Simulation summary

Crystal & Space group & Case & Functional & Remark & Result \\
\hline
a-Si$_{2}$N$_{2}$O with coverages of 1.7 nm⁻² for NH$_{2}$, 3.4 nm⁻² for OH and 3.4 nm⁻² for NH & - & etch step (*O)Si(OH)3 + H2O(g) + H2O(g) → *OH + H2O(g) + Si(OH)4(g) (H2O breaking the last Si-O back bond, with a second H2O as the proton's relay; once the site has reacted with 2 H2O), Si site with initial Si-O bond lengths of 1.62, 1.63, 1.63 and 1.68 Å, cleavage of the 1.68 Å bond, 1.18 nm² surface cell & RPBE//r²SCAN+rVV10 & r2SCAN+rVV10 missed its lab check on barriers; a higher saddle may lie on the way; its edge-sharing tetrahedra may be unusually reactive; one patch of a glass that a learned potential made; one site of one small amorphous model; the saddle covers only a later part of the step; the surface is metastable, as it has a lower form & ΔE‡ relative to the adsorbed reactants 1.55 eV; barrier height relative to the separated reactants 0.86 eV \\
single Rh-for-Si substitution in the surface plane of TiSi(210) with mixed Si/Ti termination & - & axis convention b < c < a & BEEF-vdW on rescaled rev-vdW-DF2 geometries & the same calculation in rev-vdW-DF2 missed its lab check on pure metals & reaction energy ΔE for host + Rh(s) → Rh-substituted host + Si(s) 0.94 eV; ΔE$_{seg}$ (this site minus the equivalent site at 5.0 Å depth) -0.11 eV \\
Ga-Zn-O in the amorphous phase (Ga:Zn at. ratio 5:1) & - & O atom (bonded to 3 Ga; 2.77 Å from the defect) at an O vacancy (charge +2; the missing O was bonded to 3 Ga; nearest metals Ga at 2.2 Å, Ga at 2.4 Å, Ga at 2.5 Å, Ga at 2.5 Å and Ga at 2.8 Å) & LAK on r²SCAN geometries & such values missed their lab check; a learned potential made the glass; includes a lasting rearrangement of the glass & C_Q(¹⁷O) 5.20 MHz \\
BN & No. 216 & Cr at an interstitial site ($\mathrm{Cr_{i}}$), charge-neutral & PBEsol (partly with r²SCAN force constants) + T-matrix and Boltzmann transport & the same calculation in r2SCAN missed its lab check; may not be converged in the phonon mesh; from a small supercell, whose images affect the defect strongly; rough, as a distortion around the defect is nearly unstable & κ$_{L}$ at 300 K with 1 × 10¹⁷ defects/cm³ 861 W m⁻¹ K⁻¹; phononic thermal conductivity at 300 K with 1 × 10¹⁸ defects per cubic centimeter 805 W m⁻¹ K⁻¹; phononic thermal conductivity at 300 K with 1 × 10¹⁹ defects per cubic centimetre 551 W m⁻¹ K⁻¹; κ$_{L}$ at 300 K with 1 × 10²⁰ defects/cm³ 176 W m⁻¹ K⁻¹ \\
complex formation equilibrium [Ga(H$_{2}$O)$_{6}$]³⁺ + C$_{4}$H$_{13}$N$_{3}$ ⇄ [Ga(C$_{4}$H$_{13}$N$_{3}$)(H$_{2}$O)$_{3}$]³⁺ + 3 H$_{2}$O in aqueous medium & - & ligand, in any protonation state: diethylenetriamine & PBE0-D3(BJ)/SMD//B3LYP-D4 with 12 explicit outer waters & the same calculation in ωB97M-V/SMD missed its lab check; the method's mean absolute error on like measurements is 3.3 log units & log10 of the complex formation constant at 25 °C 18.0 \\
α-cristobalite SiO$_{2}$ (101) with silanol number α$_{OH}$ = 4.9 nm⁻² (single silanols) & - & surface O atom (bonded to Si, and to V of the adsorbate; 0.4 Å below the adsorbate-free surface's top heavy atom) beside the adsorbed product of the step O-H* + VCl4 → O-VCl3* + HCl, coverage = 0.61/nm2 & r²SCAN on r²SCAN+rVV10 geometries & the product may have lower forms & Bader charge on O in the ground state -1.28 e; O Bader charge (core-hole state, incl. hole charge) -0.80 e \\
shorted metal-insulator-metal capacitor with NiAl(110) electrodes and a wurtzite AlN(0001) dielectric & - & 8 cation planes thick, CsCl-type NiAl strained to fit the film, abrupt single-domain model, polarized from bottom to top, with one N moved from the film's outermost layer into the electrode at the top interface, one per 42 Å², neutral cell, planes counted from the interface that the polarization points away from & r²SCAN+rVV10 & not checked against measurements; the electrode is strained by up to 6.0% & out-of-plane polar shift between the cation and anion sublattices at cation layer 1 0.57 Å; out-of-plane polar shift between the cation and anion sublattices at cation layer 2 0.59 Å; out-of-plane polar shift between the cation and anion sublattices at cation layer 3 0.59 Å; out-of-plane polar shift between the cation and anion sublattices at cation layer 4 0.59 Å; out-of-plane polar shift between the cation and anion sublattices at cation layer 5 0.59 Å; out-of-plane polar shift between the cation and anion sublattices at cation layer 6 0.59 Å \\
clean Ni(111) single-crystal surface & - & ordered monolayer of the phosphonic acid C11H25O3P (R-PO(OH)2 → RPO3H* + ½ H2, R = undecyl), 1-molecule cell, 3.21 molecules/nm² & rev-vdW-DF2 & this kind of calculation missed its lab check; such changes were mostly too negative & Φ$_{coated}$ − Φ$_{uncoated}$ -1.19 eV \\
tungsten replacing one silicon atom 0.5 Å beneath the C54-phase TiSi$_{2}$(131) surface terminated by silicon and titanium & - & axis convention a < b < c & RPBE on rescaled rev-vdW-DF2 geometries & the same calculation in rev-vdW-DF2 missed its lab check on pure metals & reaction energy ΔE for host + W(s) → W-substituted host + Si(s) 1.18 eV; ΔE$_{seg}$ (this site minus the equivalent site at 4.6 Å depth) -0.78 eV \\
undercoordinated Si atom with three O neighbours near the interface in model 2 of SiO$_{2}$ on Si(001) & - & 2.6 Å into the amorphous SiO2 from interface 1, total charge 0, reaction: Si-F + H2O → Si-OH + HF & HSE06 & one path at one site in one model; not checked against measurements & E$_{a}$,fwd 1.62 eV; reverse activation energy 0.84 eV; reaction energy, ΔE 0.78 eV \\
Si–O bond cleavage by aqueous H$_{2}$PO$_{4}$⁻ in the low-k organosilicate cluster model Si(OSiH$_{3}$)(CH$_{3}$)$_{2}$-OSiH$_{3}$ & - & associative pathway, 3 additional explicit waters, etchant concentration 1 mol/L & ωB97M-V/SMD//B3LYP-D4 & this method missed its lab check; no saddle was found, so a constrained structure stands in for it; in ωB97M-V/SMD it lies below a neighboring minimum, so is no barrier from that side & ΔG$_{TS1}$ relative to the sum of the isolated reactants (Si–O bond making, T = 25 °C) 66.6 kJ mol⁻¹ \\
interstitial H near the interface of orthorhombic Hf0.5Zr0.5O2(100) on amorphous SiO2 & - & 6.2 Å into the orthorhombic Hf0.5Zr0.5O2 from interface 2, bonded to 1 O at charge +1, bonded to 1 Hf + 1 Zr at charge -1 & HSE06 & one site in one model; a metastable level; the H stays a proton, with its electrons on the stack's own atoms; this method missed its lab check; includes rebonding & Franck–Condon level for the -1 → 0 charge change, measured up from the VBM of orthorhombic Hf$_{0.5}$Zr$_{0.5}$O$_{2}$ 0.47 eV; Franck-Condon relaxation energy in charge state 0 after the vertical transition from -1 2.03 eV; mass-weighted distortion ΔQ (0/-1) 7.9 amu^½ Å \\
4H-SiC & - & O–C defect pair ($\mathrm{O_{i}}$–$\mathrm{C_{i}}$), 4H structure, charge state -2, at the carbon site coordinated by 4 silicon atoms at 1.88 to 1.90 Å & r2SCAN & such values missed their lab check & C 1s XPS binding energy shift from the pristine host (initial-state approximation, one atom 3.1 Å away from the defect center) -1.03 eV; C 1s XPS binding energy shift from the pristine host (initial-state approximation, one atom 3.4 Å away from the defect center) -0.63 eV \\
α-Al$_{2}$O$_{3}$ & - & Cu–Ga defect pair ($\mathrm{Cu_{i}}$–$\mathrm{Ga_{Al}}$), charge +2, spin 1/2, about C1 symmetry, nucleus: O with 1 Cu at 1.90 Å, 3 Al at 1.90 to 2.09 Å and 1 Ga at 2.17 Å, 1.9 Å from the atom with the most spin & HSE06 & - & oxygen-17 hyperfine interaction tensor eigenvalue closest to zero -21.2 MHz; oxygen-17 hyperfine interaction tensor eigenvalue with the middle absolute value -21.3 MHz; ¹⁷O A-tensor eigenvalue of largest magnitude -72.8 MHz; core spin-polarisation contribution to A$_{iso}$(¹⁷O) 13.3 MHz \\
interstitial H in amorphous In-Ga-Zn oxide (In:Ga:Zn = 3:1:2) & - & charge +1, as a hydroxyl whose O is bonded to Zn at 1.92 Å, Zn at 2.03 Å, Zn at 2.15 Å, with the next O 2.11 Å from H & r2SCAN & a learned potential made the glass; this method's wavenumbers just missed their lab check & harmonic ν(O-H) 3614 cm⁻¹; O–H bond length 0.973 Å; Bader charge of H 0.61 e \\
surface-hydroxylated m-HfO$_{2}$(001) (7.6 OH_br/nm²) & - & Cl atom (in Cl5Si2; bonded to Si, and to Hf of the surface; accepting an H bond from O) of the adsorbed product of the step O-H* + Si2Cl6 → O-Si(SiCl3)Cl2* + HCl (SiCl3 = trichlorosilyl), coverage = 0.95/nm2 & r²SCAN on r²SCAN+rVV10 geometries & the product may have lower forms & Bader charge on Cl in the ground state -0.73 e; Cl Bader charge (core-hole state, incl. hole charge) -0.02 e; screening electrons gained by the adsorbate with the core hole (Bader count, which overstates charge transfer) 0.19 \\
amorphous InGaZnO4 (cooled at 3 K/ps) & - & O atom (bonded to 3 In and 1 Ga at 1.80 to 2.52 Å), defect-free, quenched sample 6 & r2SCAN & such values missed their lab check; a learned potential made the glass; the sign means little, as η is near 1 & C_Q(¹⁷O) -2.27 MHz; electric field gradient asymmetry parameter 0.94 \\
HCOOH(a) → COOH(a) + H(a) on the Rh(111) surface with a preadsorbed fluorine density of 9.9 atoms/nm² & - & lateral cell area: 1.01 nm² & r²SCAN+rVV10//rev-vdW-DF2 & not checked against measurements; the slab's lower magnetic state isn't used & surface reaction energy ΔE, each adsorbate in its own cell 0.26 eV \\
reaction Ru(hfac)2(CO)2* → Ru(hfac)(CO)2* + hfac* on Ru(0001) precovered with 0.6 hfac per nm² & - & 1.59 nm² cell, hfac: hexafluoroacetylacetonate & rev-vdW-DF2 & DFT didn't follow the whole path & Ru–O distance in the transition state, breaking bond 2.22 Å; magnitude of the TS imaginary frequency with the slab atoms held fixed 92 cm⁻¹; q$_{ads}$(TS), net Bader charge -1.63 e; E$_{ZPE}$(TS) − E$_{ZPE}$(IS) -0.03 eV \\
W-O bond breaking by HCl(aq) in WO$_{3}$ modeled as a WO$_{2}$(OH)-OWO$_{2}$OH cluster & - & via initial addition of the incoming ligand to the metal, 1 M etchant as a preformed complex, 3 added explicit waters & PBE0-D3(BJ)/SMD//B3LYP-D4 & this method missed its lab check; the change with temperature is unreliable; the metal has fewer neighbors than in many solids, so may react far more easily than its film; the metal may hold too few waters; ωB97M-V's barriers on metals are below measured ones; forms with a further bridge, which can be much lower, were left out & log10 of the per-bond transition state theory rate in s⁻¹ at 80 °C with 1 M preformed etchant complex 6.2 \\
the aqueous cleavage of the Nb-O bond of NbO(OH)2-ONbO(OH)2 (a cluster model of Nb2O5) by H2O2 (keeping its O-O bond) & - & 3 further explicit waters, etchant at 1 mol/L, an alternative to the lowest path found, a path on which the metal first binds the new group & ωB97M-V/SMD//B3LYP-D4 & this method missed its lab check; the metal has fewer neighbors than in many solids, so may react far more easily than its film; the metal may hold too few waters; ωB97M-V's barriers on metals are below measured ones; forms with a further bridge, which can be much lower, were left out & activation free energy at 25 °C (largest rise from the reactants or any earlier minimum) 51.0 kJ mol⁻¹ \\
AlH(CH$_{3}$)$_{2}$(ads) → Al(CH$_{3}$)$_{2}$(ads) + H(ads) on θ-CuAl$_{2}$(001) (Al termination, I precoverage 6.8 nm⁻²) & - & lateral cell area: 1.46 nm² & rev-vdW-DF2 & this method missed its lab check on clean surfaces' barriers; the surface itself rearranges; the layer rearranges into a higher form than its reference, and a lower one may exist; any barrier to entering the layer is left out & apparent activation energy relative to the gas-phase reactant -0.38 eV \\
one Zr atom on free-standing pristine monolayer 1T-PtS2 & - & - & rev-vdW-DF2 on r²SCAN+rVV10 geometries & the same calculation in r2SCAN+rVV10 missed its lab check; at its deepest site the atom has taken the place of one Pt, which it pushed off & E$_{ads}$ at the most favorable site, referenced to the isolated atom, positive for binding 7.93 eV \\
surface dissociation step RuF$_{2}$* + * → RuF* + F* on Al/Ru-terminated RuAl(110) & - & - & r²SCAN+rVV10//rev-vdW-DF2 & this method puts whole depositions too far uphill; the slab's lower magnetic state isn't used & surface reaction energy ΔE, each adsorbate in its own cell -0.02 eV \\